Calculated properties

## monoclinic RbNaAgBi (space group P2<sub>1</sub>/m, no. 11)
HSE06 results
computed lowest direct bandgap: 1.38 eV
computed band gap including spin-orbit coupling: 0.72 eV
computed min. direct gap (incl. SOC): 0.94 eV

## tetragonal V<sub>2</sub>Ga<sub>5</sub> (space group P4/mbm, no. 127)
r2SCAN results
unscreened Drude ħω_p: 1.70 eV
minimum Drude plasma frequency over polarization directions: 1.19 eV
position of the lowest plasmon resonance: 15.27 eV
solar absorptivity of the opaque material: 43 %
fraction of daylight transmitted by a 10-nm-thick film: 16 %
hyperbolic bandwidth: 0.00 eV